thermal ALD of Ni on Ni(111) from Ni(tmeda)Cl2, then HCHO (doses: 10 Pa for 2 s then 100 Pa for 10 s, with 5 s purges, tmeda: tetramethylethylenediamine) was studied in a mean-field microkinetic model on rev-vdW-DF2 (worse than guessing on published processes) (remark: this model missed its lab check; may miss an oxide, with no Hubbard U; the model has no sink for the precursor's carbon, so any that stays limits growth; no growth of Ni, with solid C favoured; that may be false, as this functional puts deposition too far uphill), where its net per-cycle Ni growth at 100 °C equals 0.00 atoms/nm².
Within a mean-field microkinetic model on r2SCAN+rVV10//rev-vdW-DF2 (worse than guessing on published processes), thermal ALD of NiSi on Ni/Si-terminated NiSi(010) (axes b < a < c) from Ni(CO)4, then SiH3Cl (doses: 10 Pa for 2 s then 100 Pa for 10 s, with 5 s purges) (remark: this model missed its lab check; growth from the precursor alone may be false; the model has no sink for the precursor's carbon, so any that stays limits growth; saturation is unsure, as dense layers rebuild the surface; unlimited, CVD-like growth from an endless supply of gas, off the film's composition, with solid C favoured) is found to have a net per-cycle Ni growth at 200 °C of 64 atoms/nm², a net per-cycle Si growth at 200 °C of 130 atoms/nm², a net per-cycle Ni growth at 400 °C of 11000 atoms/nm² and a net per-cycle Si growth at 400 °C of 23000 atoms/nm².